With r2SCAN with spin-orbit coupling, we obtain for Al2BiLaO6 in Pmc21, #26 a r2SCAN spin splitting at the valence band maximum of 3 meV, a spin splitting at the bottom of the conduction band with the r2SCAN meta-GGA of 19 meV and a valley splitting Δv of the valence band edge at the r²SCAN level of 0.000 meV. Calculations on RePbO4F in P21, #4 with r2SCAN with spin-orbit coupling yield a r2SCAN spin splitting at the valence band maximum of 6 meV, a spin splitting at the bottom of the conduction band with the r2SCAN meta-GGA of 122 meV, a r²SCAN conduction-band-edge Rashba constant of 0.59 eV Å, a fraction of the CBM spin texture along a single axis (r2SCAN) of 100 % and an overall proportion of CBM spin polarization along one axis from r2SCAN of 100 %. With r2SCAN with spin-orbit coupling, we obtain for BiNbO4 in I41/amd a r2SCAN spin splitting at the valence band maximum of 0.000 meV, a r2SCAN-calculated Rashba SOC parameter α of the VB edge of 0.00 eV Å, a spin splitting at the bottom of the conduction band with the r2SCAN meta-GGA of 0.000 meV, a r²SCAN conduction-band-edge Rashba constant of 0.00 eV Å and a valley splitting Δv of the valence band edge at the r²SCAN level of 0.000 meV. With r2SCAN with spin-orbit coupling, we obtain for La2CuAuSe4 in P2/c a r2SCAN spin splitting at the valence band maximum of 0.000 meV, a r2SCAN-calculated Rashba SOC parameter α of the VB edge of 0.00 eV Å, a spin splitting at the bottom of the conduction band with the r2SCAN meta-GGA of 0.000 meV, a r²SCAN conduction-band-edge Rashba constant of 0.00 eV Å and a valley splitting Δv of the valence band edge at the r²SCAN level of 0.000 meV.